Relaxed structures from a DFT study of Ru on Si's site at the 30° Shockley partial in Si (Fd-3m)

They can include metastable forms and reference structures, such as a clean host or a free molecule. Learned potentials proposed many of the starting structures, and made any amorphous part.

The defect in the dipole's cell (RuSi575), relaxed in r2SCAN:
576
Lattice="20.5541 -18.8822 0.9265 19.5229 18.8822 -0.7957 0 0 15.3992" pbc="T T T"
Si 11.992 9.031 -0.316
Si 27.568 9.827 -0.267
Si 25.388 6.663 -0.172
Si 25.366 9.015 -0.182
Si 14.233 9.811 -0.2
Si 14.257 12.179 -0.179
Si 16.552 3.533 -0.084
Si 23.231 3.533 -0.072
Si 16.502 5.889 -0.149
Si 23.176 5.884 -0.125
Si 18.727 6.668 -0.122
Si 18.708 9.025 -0.137
Si 20.932 9.807 -0.133
Si 20.94 12.164 -0.104
Si 23.16 12.949 -0.131
Si 16.5 12.954 -0.114
Si 23.193 15.305 -0.065
Si 21.023 2.742 -0.044
Si 16.556 15.314 -0.041
Si 18.799 16.107 -0.016
Si 12.38 -0.41 0.141
Si 18.922 -0.395 0.086
Si 14.553 0.39 0.069
Si 21.128 0.389 0.067
Si 12.424 -2.777 0.266
Si 25.76 -2.743 0.256
Si 28.089 -6.658 0.405
Si 10.289 -6.033 0.434
Si 10.285 -3.725 0.436
Si 30.321 -5.828 0.51
Si 30.326 -3.431 0.454
Si 8.049 -6.724 0.554
Si 5.877 -2.773 0.671
Si 32.599 -2.708 0.83
Si 5.949 -0.391 0.849
Si 3.784 0.41 0.941
Si 39.541 -0.407 1.069
Si 37.348 0.398 1.123
Si 4.062 2.764 1.163
Si 6.33 3.53 1.244
Si 32.825 -0.366 1.269
Si 6.376 5.895 1.32
Si 33.113 3.611 1.428
Si 33.134 5.95 1.476
Si 8.625 6.648 1.52
Si 30.901 2.892 1.644
Si 28.701 6.721 1.605
Si 28.688 9.059 1.629
Si 10.875 9.842 1.581
Si 9.185 -0.623 1.717
Si 10.95 2.695 1.681
Si 13.137 5.881 1.682
Si 26.513 5.884 1.743
Si 15.357 9.031 1.738
Si 13.174 3.517 1.763
Si 26.562 3.522 1.8
Si 19.845 5.882 1.812
Si 15.368 6.669 1.76
Si 22.063 6.664 1.802
Si 22.039 9.017 1.788
Si 17.59 9.811 1.785
Si 24.256 9.797 1.751
Si 24.255 12.147 1.776
Si 17.606 12.17 1.813
Si 19.836 12.954 1.83
Si 28.818 -0.372 1.923
Si 24.5 0.401 1.942
Si 17.682 2.745 1.864
Si 24.357 2.748 1.852
Si 19.9 3.527 1.869
Si 19.885 15.311 1.901
Si 22.111 16.107 1.884
Si 15.599 -0.398 2.042
Si 22.288 -0.396 1.985
Si 11.246 0.369 2.038
Si 17.805 0.393 2.005
Si 17.96 -16.115 2.094
Si 20.187 -15.319 2.077
Si 20.238 -12.961 2.15
Si 20.187 -3.531 2.116
Si 15.728 -2.752 2.129
Si 22.406 -2.747 2.122
Si 15.822 -12.154 2.202
Si 22.468 -12.177 2.168
Si 15.824 -9.805 2.228
Si 22.486 -9.817 2.197
Si 18.04 -9.022 2.192
Si 24.719 -9.038 2.246
Si 18.02 -6.669 2.18
Si 24.71 -6.676 2.224
Si 13.572 -5.903 2.242
Si 20.237 -5.885 2.171
Si 13.529 -3.55 2.192
Si 26.904 -3.529 2.222
Si 30.871 0.626 2.214
Si 11.389 -9.063 2.347
Si 26.941 -5.89 2.303
Si 9.17 -2.883 2.328
Si 29.121 -2.704 2.326
Si 29.2 -9.851 2.404
Si 11.376 -6.725 2.37
Si 31.448 -6.657 2.467
Si 6.943 -5.955 2.499
Si 6.961 -3.617 2.546
Si 33.697 -5.902 2.663
Si 33.74 -3.537 2.738
Si 7.254 0.366 2.697
Si 36.008 -2.773 2.817
Si 2.712 -0.406 2.859
Si 0.52 0.399 2.912
Si 36.267 -0.418 3.042
Si 34.1 0.39 3.134
Si 7.476 2.707 3.151
Si 34.195 2.768 3.304
Si 32.032 6.723 3.421
Si 9.747 3.433 3.537
Si 29.786 3.734 3.533
Si 9.752 5.825 3.478
Si 29.792 6.039 3.539
Si 11.993 9.031 3.535
Si 11.988 6.65 3.579
Si 27.583 9.811 3.583
Si 14.319 2.738 3.729
Si 27.678 2.704 3.723
Si 16.496 5.885 3.701
Si 23.185 5.881 3.723
Si 18.723 6.666 3.728
Si 25.398 6.668 3.671
Si 18.707 9.024 3.712
Si 25.371 9.02 3.664
Si 14.231 9.815 3.651
Si 20.931 9.808 3.716
Si 14.251 12.185 3.676
Si 20.945 12.165 3.743
Si 16.494 12.956 3.741
Si 23.168 12.95 3.716
Si 21.031 2.744 3.802
Si 16.545 3.527 3.768
Si 23.24 3.527 3.776
Si 16.544 15.316 3.818
Si 23.214 15.309 3.78
Si 18.785 16.107 3.84
Si 18.961 -0.393 3.92
Si 25.631 -0.342 3.904
Si 14.44 0.388 3.95
Si 21.166 0.391 3.9
Ru 27.805 0.374 3.859
Si 21.272 -16.115 3.995
Si 16.88 -15.311 4.041
Si 23.515 -15.321 4.021
Si 19.061 -2.747 4.028
Si 12.227 -0.427 4.047
Si 16.917 -12.954 4.109
Si 23.574 -12.962 4.095
Si 19.137 -12.168 4.083
Si 19.149 -9.81 4.113
Si 21.374 -9.025 4.118
Si 21.36 -6.665 4.104
Si 16.906 -5.888 4.105
Si 23.589 -5.881 4.133
Si 16.852 -3.536 4.053
Si 23.548 -3.517 4.069
Si 12.416 -2.773 4.123
Si 25.785 -2.719 4.112
Si 25.816 -12.188 4.162
Si 12.512 -9.829 4.242
Si 25.843 -9.82 4.184
Si 14.716 -9.024 4.163
Si 14.696 -6.676 4.155
Si 28.083 -9.041 4.302
Si 28.091 -6.661 4.255
Si 10.245 -5.913 4.292
Si 10.226 -3.552 4.3
Si 30.345 -3.457 4.301
Si 8.046 -6.725 4.406
Si 30.328 -5.844 4.356
Si 5.917 -2.791 4.513
Si 6.129 -0.429 4.636
Si 32.624 -2.733 4.659
Si 3.921 0.392 4.745
Si 30.856 0.631 4.672
Si 32.925 -0.393 5.014
Si 39.483 -0.407 4.956
Si 37.288 0.397 5.02
Si 4.081 2.756 5.002
Si 6.344 3.52 5.077
Si 33.125 3.612 5.247
Si 6.384 5.888 5.161
Si 33.138 5.95 5.321
Si 30.923 2.872 5.356
Si 8.63 6.645 5.365
Si 10.875 9.84 5.433
Si 10.922 2.681 5.546
Si 13.127 5.87 5.535
Si 28.699 6.723 5.504
Si 28.689 9.06 5.504
Si 13.159 3.502 5.617
Si 26.548 3.527 5.632
Si 26.507 5.889 5.59
Si 15.362 6.662 5.61
Si 22.064 6.664 5.646
Si 15.356 9.025 5.586
Si 22.039 9.016 5.636
Si 17.59 9.806 5.633
Si 24.255 9.795 5.599
Si 24.251 12.144 5.629
Si 28.966 -0.391 5.727
Si 17.687 2.747 5.71
Si 24.349 2.745 5.711
Si 19.903 3.528 5.715
Si 19.847 5.883 5.659
Si 17.61 12.165 5.66
Si 19.84 12.953 5.676
Si 19.893 15.31 5.743
Si 22.121 16.107 5.723
Si 15.634 -0.398 5.847
Si 22.264 -0.398 5.849
Si 17.831 0.394 5.825
Si 24.468 0.393 5.818
Si 20.178 -15.318 5.934
Si 17.949 -16.116 5.953
Si 20.233 -12.96 6.002
Si 15.824 -12.153 6.047
Si 22.464 -12.173 6.02
Si 22.487 -9.812 6.047
Si 18.04 -9.022 6.043
Si 18.017 -6.669 6.033
Si 20.235 -5.887 6.022
Si 13.536 -3.554 6.041
Si 20.182 -3.532 5.965
Si 15.733 -2.752 5.97
Si 22.399 -2.749 5.971
Si 11.089 0.349 5.988
Si 15.824 -9.804 6.078
Si 24.721 -9.032 6.096
Si 24.717 -6.668 6.073
Si 13.577 -5.906 6.084
Si 26.926 -3.513 6.07
Si 11.389 -9.066 6.172
Si 11.38 -6.729 6.171
Si 26.952 -5.881 6.153
Si 29.172 -2.713 6.168
Si 29.201 -9.854 6.253
Si 31.445 -6.66 6.322
Si 9.143 -2.872 6.306
Si 6.937 -5.958 6.354
Si 6.943 -3.621 6.425
Si 33.69 -5.897 6.521
Si 33.728 -3.529 6.603
Si 35.989 -2.764 6.676
Si 2.773 -0.405 6.656
Si 0.579 0.399 6.72
Si 7.089 0.395 6.651
Si 36.129 -0.397 6.924
Si 9.141 -0.62 6.961
Si 33.914 0.423 7.026
Si 7.447 2.724 7.021
Si 34.149 2.783 7.16
Si 9.745 5.83 7.333
Si 32.029 6.717 7.268
Si 9.732 3.442 7.394
Si 29.848 3.542 7.37
Si 29.831 5.904 7.383
Si 11.985 6.649 7.431
Si 11.993 9.028 7.384
Si 27.568 9.826 7.433
Si 16.501 5.89 7.55
Si 25.387 6.665 7.52
Si 25.365 9.016 7.513
Si 14.233 9.81 7.499
Si 14.258 12.178 7.52
Si 27.823 0.422 7.644
Si 14.332 2.738 7.575
Si 27.657 2.766 7.558
Si 16.552 3.533 7.615
Si 23.229 3.53 7.626
Si 23.176 5.883 7.574
Si 18.727 6.668 7.577
Si 18.708 9.025 7.562
Si 20.932 9.807 7.565
Si 20.939 12.164 7.594
Si 23.159 12.949 7.568
Si 16.5 12.954 7.585
Si 23.193 15.305 7.634
Si 25.621 -0.399 7.735
Si 21.022 2.742 7.653
Si 16.557 15.314 7.657
Si 18.799 16.107 7.682
Si 21.285 -16.115 7.837
Si 12.38 -0.41 7.84
Si 18.922 -0.396 7.779
Si 14.552 0.391 7.768
Si 21.129 0.389 7.756
Si 16.854 -15.318 7.896
Si 23.526 -15.324 7.861
Si 23.579 -12.964 7.939
Si 19.129 -12.174 7.935
Si 16.844 -3.535 7.904
Si 23.534 -3.536 7.915
Si 19.053 -2.748 7.878
Si 16.905 -12.96 7.96
Si 25.822 -12.194 8.006
Si 19.145 -9.816 7.963
Si 25.844 -9.824 8.031
Si 14.708 -9.031 8.013
Si 21.369 -9.032 7.969
Si 14.684 -6.681 8.007
Si 21.355 -6.674 7.953
Si 16.895 -5.889 7.956
Si 23.582 -5.893 7.982
Si 12.423 -2.777 7.965
Si 25.76 -2.748 7.954
Si 12.494 -9.818 8.092
Si 28.089 -6.664 8.108
Si 10.289 -6.033 8.134
Si 10.285 -3.725 8.136
Si 28.083 -9.044 8.151
Si 30.326 -5.851 8.215
Si 30.339 -3.464 8.168
Si 8.049 -6.725 8.254
Si 5.877 -2.772 8.37
Si 32.602 -2.719 8.533
Si 5.949 -0.391 8.548
Si 3.784 0.41 8.639
Si 39.539 -0.406 8.762
Si 37.345 0.398 8.811
Si 4.061 2.764 8.862
Si 6.33 3.53 8.943
Si 32.811 -0.375 8.976
Si 6.375 5.895 9.019
Si 33.111 3.61 9.128
Si 33.132 5.948 9.176
Si 8.625 6.647 9.22
Si 30.902 2.875 9.344
Si 28.7 6.718 9.304
Si 28.689 9.056 9.329
Si 10.877 9.835 9.284
Si 9.185 -0.623 9.417
Si 10.95 2.695 9.381
Si 13.137 5.88 9.382
Si 26.505 5.896 9.437
Si 15.358 9.031 9.438
Si 24.256 9.798 9.448
Si 13.175 3.517 9.463
Si 26.549 3.544 9.488
Si 19.845 5.882 9.511
Si 15.368 6.669 9.46
Si 22.062 6.665 9.499
Si 22.039 9.018 9.487
Si 17.59 9.81 9.484
Si 24.255 12.147 9.474
Si 17.606 12.17 9.513
Si 19.836 12.954 9.529
Si 28.825 -0.382 9.647
Si 24.472 0.391 9.641
Si 17.682 2.745 9.563
Si 24.351 2.745 9.551
Si 19.899 3.527 9.568
Si 19.885 15.311 9.6
Si 22.111 16.106 9.583
Si 15.6 -0.398 9.74
Si 22.27 -0.4 9.679
Si 11.246 0.368 9.737
Si 17.806 0.393 9.701
Si 17.958 -16.116 9.791
Si 20.185 -15.32 9.776
Si 20.237 -12.962 9.849
Si 20.18 -3.535 9.813
Si 15.728 -2.752 9.827
Si 22.397 -2.752 9.819
Si 15.82 -12.156 9.901
Si 22.467 -12.179 9.867
Si 15.822 -9.807 9.927
Si 22.485 -9.819 9.896
Si 18.038 -9.025 9.891
Si 24.718 -9.041 9.945
Si 18.016 -6.672 9.879
Si 24.708 -6.679 9.924
Si 13.572 -5.904 9.941
Si 20.234 -5.889 9.87
Si 13.529 -3.551 9.892
Si 26.901 -3.529 9.922
Si 11.388 -9.063 10.046
Si 26.939 -5.892 10.004
Si 9.17 -2.883 10.027
Si 29.123 -2.707 10.007
Si 30.884 0.616 9.959
Si 29.2 -9.853 10.105
Si 11.376 -6.725 10.069
Si 31.454 -6.666 10.172
Si 6.943 -5.955 10.198
Si 6.961 -3.616 10.245
Si 33.701 -5.906 10.364
Si 33.747 -3.541 10.44
Si 7.254 0.366 10.397
Si 36.013 -2.773 10.517
Si 2.711 -0.406 10.557
Si 0.519 0.399 10.607
Si 36.283 -0.417 10.734
Si 34.119 0.385 10.824
Si 7.476 2.707 10.851
Si 34.196 2.766 11.003
Si 32.027 6.719 11.121
Si 9.747 3.433 11.237
Si 29.79 3.718 11.237
Si 9.753 5.824 11.179
Si 29.787 6.027 11.24
Si 11.994 9.029 11.238
Si 11.988 6.648 11.281
Si 27.583 9.812 11.282
Si 14.319 2.737 11.43
Si 27.652 2.77 11.414
Si 16.496 5.885 11.401
Si 23.183 5.883 11.422
Si 18.723 6.666 11.428
Si 25.393 6.676 11.37
Si 18.708 9.024 11.411
Si 25.369 9.025 11.363
Si 14.232 9.814 11.352
Si 20.932 9.808 11.415
Si 14.253 12.184 11.377
Si 20.945 12.166 11.442
Si 23.168 12.949 11.416
Si 16.495 12.955 11.441
Si 27.69 0.403 11.54
Si 21.028 2.743 11.502
Si 16.546 3.527 11.468
Si 23.236 3.529 11.474
Si 16.546 15.315 11.518
Si 23.214 15.308 11.479
Si 18.786 16.107 11.54
Si 18.954 -0.395 11.62
Si 25.521 -0.4 11.612
Si 14.443 0.387 11.649
Si 21.157 0.39 11.599
Si 21.272 -16.115 11.694
Si 16.88 -15.313 11.741
Si 23.515 -15.322 11.72
Si 19.058 -2.748 11.728
Si 12.228 -0.427 11.747
Si 16.915 -12.957 11.808
Si 23.573 -12.962 11.795
Si 19.135 -12.172 11.783
Si 19.144 -9.815 11.813
Si 21.368 -9.033 11.818
Si 21.35 -6.676 11.804
Si 16.904 -5.89 11.805
Si 23.576 -5.898 11.833
Si 16.85 -3.538 11.752
Si 23.525 -3.541 11.767
Si 12.417 -2.773 11.823
Si 25.744 -2.746 11.809
Si 25.816 -12.188 11.861
Si 12.509 -9.832 11.942
Si 25.843 -9.82 11.884
Si 14.713 -9.027 11.862
Si 14.694 -6.678 11.855
Si 28.083 -9.041 12.001
Si 28.092 -6.661 11.955
Si 10.246 -5.913 11.991
Si 10.226 -3.552 11.999
Si 30.344 -3.453 11.994
Si 8.046 -6.724 12.105
Si 30.33 -5.841 12.053
Si 5.917 -2.791 12.212
Si 6.127 -0.428 12.336
Si 32.628 -2.733 12.358
Si 3.918 0.392 12.444
Si 30.931 0.614 12.415
Si 32.982 -0.402 12.723
Si 39.489 -0.406 12.654
Si 37.297 0.398 12.717
Si 4.08 2.756 12.701
Si 6.344 3.52 12.777
Si 33.132 3.615 12.949
Si 6.384 5.889 12.861
Si 33.139 5.952 13.021
Si 30.931 2.867 13.068
Si 8.63 6.646 13.065
Si 10.874 9.845 13.133
Si 10.922 2.681 13.246
Si 13.128 5.869 13.236
Si 28.696 6.725 13.202
Si 28.688 9.061 13.202
Si 13.159 3.501 13.318
Si 26.54 3.548 13.337
Si 26.5 5.9 13.293
Si 15.362 6.661 13.31
Si 22.064 6.665 13.346
Si 15.356 9.025 13.287
Si 22.039 9.017 13.336
Si 17.59 9.806 13.334
Si 24.255 9.795 13.301
Si 24.251 12.144 13.33
Si 28.985 -0.361 13.387
Si 17.687 2.746 13.41
Si 24.344 2.746 13.409
Si 19.903 3.528 13.416
Si 19.847 5.883 13.359
Si 17.611 12.165 13.36
Si 19.841 12.953 13.376
Si 19.893 15.31 13.444
Si 22.122 16.107 13.424
Si 15.635 -0.399 13.548
Si 17.832 0.394 13.527
Si 24.437 0.391 13.529
Si 20.18 -15.318 13.633
Si 22.244 -0.401 13.555
Si 17.951 -16.115 13.652
Si 20.234 -12.96 13.702
Si 15.825 -12.153 13.747
Si 22.464 -12.173 13.72
Si 22.486 -9.813 13.747
Si 18.039 -9.024 13.743
Si 18.015 -6.671 13.733
Si 20.231 -5.89 13.723
Si 13.536 -3.554 13.741
Si 20.177 -3.535 13.666
Si 15.734 -2.752 13.67
Si 22.392 -2.754 13.673
Si 11.09 0.349 13.687
Si 15.823 -9.804 13.778
Si 24.72 -9.033 13.796
Si 24.715 -6.67 13.773
Si 13.577 -5.906 13.784
Si 26.95 -5.879 13.85
Si 26.917 -3.51 13.767
Si 29.153 -2.689 13.84
Si 11.389 -9.065 13.871
Si 11.38 -6.729 13.871
Si 29.201 -9.853 13.953
Si 31.444 -6.653 14.023
Si 9.144 -2.872 14.005
Si 6.937 -5.958 14.053
Si 6.943 -3.621 14.124
Si 33.69 -5.896 14.222
Si 33.728 -3.527 14.304
Si 35.991 -2.763 14.377
Si 2.772 -0.405 14.357
Si 0.578 0.399 14.422
Si 7.089 0.395 14.35
Si 36.153 -0.399 14.629
Si 9.14 -0.62 14.66
Si 33.948 0.425 14.732
Si 7.447 2.725 14.721
Si 34.157 2.786 14.86
Si 9.745 5.831 15.032
Si 32.03 6.719 14.968
Si 9.732 3.442 15.093
Si 29.847 3.551 15.07
Si 29.829 5.91 15.081
Si 11.984 6.65 15.13
Si 27.827 0.421 15.316
Si 14.333 2.737 15.276
Si 27.659 2.766 15.253
Si 25.624 -0.395 15.425
Si 21.286 -16.115 15.538
Si 16.86 -15.315 15.596
Si 23.527 -15.323 15.561
Si 23.58 -12.963 15.639
Si 19.131 -12.172 15.635
Si 16.845 -3.534 15.605
Si 23.535 -3.534 15.615
Si 19.054 -2.748 15.581
Si 16.908 -12.957 15.66
Si 25.822 -12.192 15.706
Si 19.146 -9.814 15.663
Si 25.845 -9.822 15.731
Si 14.708 -9.03 15.713
Si 21.37 -9.03 15.669
Si 14.685 -6.68 15.708
Si 21.356 -6.673 15.653
Si 16.896 -5.889 15.657
Si 23.582 -5.892 15.682
Si 12.495 -9.817 15.792
Si 28.084 -9.04 15.849
